Calculated properties

formula & case & functional & remark & log10 of the site-normalised net rate (s⁻¹) at 150 °C, parallel reactions not considered & log10 of the site-normalised net rate (s⁻¹) at 250 °C, parallel reactions not considered & log10 of the site-normalised net rate (s⁻¹) at 350 °C, parallel reactions not considered \\
\hline
OH-terminated amorphous SiO$_{2}$ (4.1 OH nm⁻²) & reaction O-[C3H9Si]* + AlEt3 → O-AlEt2* + [C3H9Si]Et (AlEt3 = triethylaluminium) at a full inhibitor layer of (dimethylamino)trimethylsilane (bound by SiMe3(NMe2) + H* → SiC3H9* + C2H7N; 2.8 per nm²), 1.45 nm² cell, gas at 10 Pa & transition-state theory on HSE06-D3(BJ)//r2SCAN+rVV10 & not checked against measurements; one patch of a glass that a learned potential made; the slab has a lower form; with estimated vibrations & -19.9 & -16.8 & -14.6 \\